Calculated properties

Formula & Space group & System & Method & VBM depth below vacuum [eV] & observed \\
\hline
rhombohedral ordered Cd$_{0.5}$Zn$_{0.5}$O(11$\bar{2}$0) slab & R3m & d$_{slab}$ = 6.9 Å & DFT-LDA & 6.05 & - \\
tetragonal NiO (nickel oxide) & P4$_2$/mmc & (101) surface plane, d$_{slab}$ = 4.9 Å & PBEsol+U & 6.12 & NiO (Fm-3m): ionisation energy = 5.4 eV \\
Cd4SeTe3 & Cm & (010) surface, 11.5 Å film & DFT (PBEsol) & 5.47 & - \\
cooperite (platinum(II) sulfide) & - & (101) surface plane, d$_{slab}$ = 9.0 Å & DFT (r2SCAN) & 5.62 & - \\